First-principles data

With rigid-ion Morse (force field), we obtain for Mg2GeSiO6 (No. 146) a Hill-averaged shear modulus GH of 88.37 GPa, a Young's modulus E in the Hill approximation of 230.2 GPa, an elastic constant C11 of 382.4 GPa, an elastic constant C12 of 158.6 GPa, an elastic constant C13 of 88.76 GPa and an elastic constant C33 of 327.3 GPa.